Formula, Space group, Case, Functional, Computed band gap [eV], experiment
OsCo, "Pm3̄m, No. 221", -, SCAN, 0.00, -
B₅P₃As₂, "R3m, No. 160", +1% equibiaxial strain in (0001), GFN1-xTB (tight binding), 1.68, -
HfZrTi2O8, Pmmm, +1% biaxial strain in the (001) plane, DFT-PBEsol, 1.78, -
rhombohedral barium metatitanate, "R3m, No. 160", under uniaxial strain of -1% in the [0001] direction, hybrid DFT (HSE06), 3.93, "unstrained BaTiO3 (phase not stated): band gap = 3.41 eV (polycrystal, thermal gap extrapolated to 0 K from high-temperature redox enthalpies, high-temperature equilibrium conductivity)"